r2SCAN predicts that the N_i defect in IGZO in #10 (Ga and Zn ordered in rows, charge +3, C1 symmetry, local vibrational mode: the 3rd highest of 3 found about its light atoms) (remark: its lab check passed, but had no case like this; further local modes may be missing) has an isotope shift of the harmonic wavenumber (¹⁵N in place of ¹⁴N at the defect's N) of -4.0 cm-1.
transition-state theory on optB88-vdW//r2SCAN+rVV10 gives the reaction O-[C4H12NSi]* + Ru(acac)3 → O-Ru(acac)2* + [C4H12NSi]acac (Ru(acac)3 = tris(acetylacetonato)ruthenium) at a full inhibitor layer of bis(dimethylamino)dimethylsilane (bound by SiMe2(NMe2)2 + H* → SiC4H12N* + C2H7N; 0.7 per nm²) on methylated a-SiO2 (SiOCH model) with 2.8 Si-CH3 and 1.4 OH per nm² (at a gas pressure of 10 Pa, in a 1.45 nm² simulation cell) (remark: not checked against measurements; a higher saddle may lie on the way; crowded by its periodic images; one patch of a glass that a learned potential made; the slab may have a lower form; with estimated vibrations) a log10 of the net rate per site in s⁻¹, ignoring competing reactions (150 °C) of -33.5, a log10 of the net rate per site in s⁻¹, ignoring competing reactions (250 °C) of -27.5 and a log10 of the net rate per site in s⁻¹, ignoring competing reactions (350 °C) of -23.9.